Q: What does r2SCAN+rVV10 give for Y2PdTe in R3m?
A: The lightness (L*) is 59, the CIE a* is 21, the b* value is -6 and the chroma in the CIE L*a*b* colour space is 22.

Task: estimate the r2SCAN result for monoclinic Cl3NSmY in C2/m.
Answer: electron effective mass m_e* along the b direction 1.2 m_0, electron effective mass at 7° from the a axis 1.6 m_0 and electron effective mass along a direction 7° from the reciprocal axis c* 5.7 m_0

Task: estimate the r2SCAN+U shifted to the HSE06 gap result for monoclinic cobalt niobate in C2/m.
Answer: refractive index in the long-wavelength limit 2.16, electronic part of the relative permittivity (ε_el) 4.65, real part of the complex refractive index at 589 nm 2.22, birefringence in the long-wavelength limit 0.181, Δn at 589 nm 0.199 and reciprocal dispersive power 27

Q: What does r2SCAN give for TlYP2S6 in P21?
A: The density-of-states mass of conduction electrons is 1.4 m_0, the conduction-band effective DOS at room temperature is 4.3e+19 cm⁻³, the ΔE to next CB is 0.39 eV, the hole effective mass m_p* is 1.5 m_0, the m_dh* is 2.6 m_0 and the VB effective density of states at room temperature is 1e+20 cm⁻³.

Task: estimate the r2SCAN result for hexagonal BiC2Hf4P in P-6m2.
Answer: heat of formation -0.95 eV/atom

Task: estimate the r2SCAN result for rhombohedral MnZn3Zr2 in R-3m.
Answer: V_zz at the Zr nucleus 3.21 ×10²¹ V/m², EFG asymmetry parameter η at the Zr site 0.00, magnitude of the Zr quadrupole coupling constant 13.7 MHz, highest Zr NQR frequency 4.10 MHz, V_zz at the Mn nucleus 1.76 ×10²¹ V/m² and EFG asymmetry parameter η at the Mn site 0.00

Q: What does r2SCAN+rVV10 give for monoclinic C3H7N4Cl in C2/c?
A: The effective mass of holes at 6° to the c-axis is 2.6 m_0, the b-axis hole mass m_h,b is 5.2 m_0 and the hole effective mass at 6° from the normal to the bc plane is 6.0 m_0.

Q: What does r2SCAN give for tetragonal CoCr2Pd9 in P4/mmm?
A: The Drude plasma frequency is 3.34 eV, the Fermi-surface rms average of v_F is 2.26 ×10⁵ m/s, the product of resistivity and mean free path is 12.1 ×10⁻¹⁶ Ω m², the plasma frequency along the direction where it is lowest is 2.46 eV, the largest principal plasma frequency is 3.70 eV and the product of bulk resistivity and mean free path (ρ_0λ) along the optimal axis is 10.5 ×10⁻¹⁶ Ω m².